Computed values

r2SCAN+rVV10 gives C16H24Mn2N2O10 (P-1) an electron effective mass at 7° from [110] of 2.1 m_e, an electron effective mass at 21° from [1−10] of 5.7 m_e and an effective electron mass at 9° to the ab-plane normal of 25 m_e.
r2SCAN+rVV10 predicts that C5H9CuNO5 (P-1) has a me*[100] of 9.6 m_e.
r2SCAN meta-GGA gives BeCdSi2As4 (I-4) an electron mass m* in the basal (ab) plane of 0.35 m_e and a c-axis electron effective mass of 0.33 m_e.
r2SCAN+U+rVV10 gives MgV6O5F19 (P1) a [110]-direction electron mass of 5.0 m_e.
r2SCAN+rVV10 predicts that C6H8FeN8O2S2 (C2/c) has a me*[100] of 8.5 m_e and a me*[010] of 8.8 m_e.
r2SCAN+rVV10 predicts that C9H13NO10 (P-1) has an electron effective mass at 11° from [110] of 12 m_e and an electron effective mass at 8° from [10−1] of 18 m_e.
r2SCAN+rVV10 predicts that C3H7N4Cl (C2/c) has an electron effective mass in a direction tilted 2 degrees from the a axis of 1.9 m_e, an effective electron mass at 2° to the ab-plane normal of 2.8 m_e and a me*[010] of 28 m_e.
r2SCAN meta-GGA gives TmP5 (P2_1/m) an electron mass in a direction 6° away from the perpendicular to the b–c plane of 0.34 m_e, an electron effective mass along a direction 6° from [001] of 0.44 m_e and a me*[010] of 0.92 m_e.
r2SCAN+rVV10 gives KLiCeSe3 (P2_1/m) a me*[010] of 30 m_e.
r2SCAN+rVV10 gives Li4Y3NpTe8 (R-3m) an electron mass m* in the basal (ab) plane of 0.35 m_e and a c-axis electron effective mass of 0.52 m_e.
r2SCAN meta-GGA gives SrSnF6 (P312) an electron mass m* in the basal (ab) plane of 0.73 m_e and a c-axis electron effective mass of 0.68 m_e.
r2SCAN+rVV10 predicts that monoclinic TlGaSe2 (C2/c) has an electron effective mass along a direction 17° from [001] of 0.29 m_e, an electron mass in a direction 17° away from the perpendicular to the b–c plane of 0.41 m_e and a me*[010] of 0.42 m_e.